Zn_Al at the Σ3 (111)[11̄0] STGB in CsCl-type NiAl, substitutional at the most open Al site, one solute per 0.57 nm² by DFT-r2SCAN (remark: not checked against measurements) → segregation energy relative to a substitutional site in bulk NiAl (negative = favorable segregation) 0.05 eV
Ru substituting for Al at the coincidence interface of NiAl(110) with N-terminated wurtzite AlN(0001̄), areal solute density 1/0.93 nm⁻², commensurate 8:11 surface cells, θ = 12.4°, ε(AlN) = 3.7%, -2.7% by DFT-r2SCAN (remark: not checked against measurements; an idealized interface, with no sites tried inside the AlN) → min E_seg vs. substitutional solute in bulk NiAl (E_seg < 0: segregation favored) -0.75 eV
Ru substituting for Ni at the coincidence interface of NiAl(110) with O-terminated α-quartz SiO2(0001), substituting on the most open Ni site, one solute atom per 1.74 nm², matched at 15:8 surface cells, rotated by 30°, SiO2 strained by 2.9% and 0.8% by DFT-r2SCAN (remark: not checked against measurements; an idealized interface, with no sites tried inside the SiO2; the partner has distorted) → segregation energy relative to a substitutional site in bulk NiAl (negative = favorable segregation) 0.20 eV
Ru substituting for Al at the coincidence interface of NiAl(110) with Si-terminated 3C-SiC(111), one solute atom per 1.16 nm², matched at 10:14 surface cells, rotated by 10.9°, SiC strained by 1.4% and -0.6% by DFT-PBEsol (remark: not checked against measurements; an idealized interface, with no sites tried inside the SiC) → min E_seg vs. substitutional solute in bulk NiAl (E_seg < 0: segregation favored) -0.78 eV
Cu substituting for Al at the coincidence interface of NiAl(110) with Ta-terminated WC-type TaN(0001), one solute atom per 1.51 nm², matched at 13:20 surface cells, rotated by 16.1°, TaN strained by 1.5% and -0.6% by DFT-PBEsol (remark: not checked against measurements; an idealized interface, with no sites tried inside the TaN) → min E_seg vs. substitutional solute in bulk NiAl (E_seg < 0: segregation favored) -0.53 eV